Simulation summary

Crystal & Case & Method & Remark & Result \\
\hline
amorphous SiO₂ slab terminated by 4.1 F per nm² & reaction MoOCl4 → MoOCl3* + Cl* (opening one of the surface's Si-O bonds), A = 1.45 nm² per cell & HSE06-D3(BJ)//r²SCAN+rVV10 & r2SCAN+rVV10 missed its lab check on barriers; a higher saddle may lie on the way; one patch of a glass that a learned potential made; the slab has a lower form & activation barrier from the adsorbed state 1.39 eV; transition-state level, with the zero of energy at the separated reactants 0.51 eV \\
amorphous HfO2 with 6.7 OH per nm² & reaction Si3H8 → SiH(SiH3)2* + H*, 1.19 nm² cell & r²SCAN+rVV10 & this method missed its lab check on barriers; one patch of a glass that a learned potential made & activation barrier from the adsorbed state 1.08 eV; transition-state level, with the zero of energy at the separated reactants 0.31 eV \\
bare TiN(100) & reaction C4H7O* + H2O → butanal + OH* at a full inhibitor layer of butanal (bound by butanal → C4H7O* + ½ H2; 5.6 per nm²), 1.78 nm² cell & rev-vdW-DF2//r²SCAN+rVV10 & r2SCAN+rVV10 missed its lab check on layers' densities and losses; includes a rearrangement of the surface & activation barrier from the adsorbed state 0.69 eV \\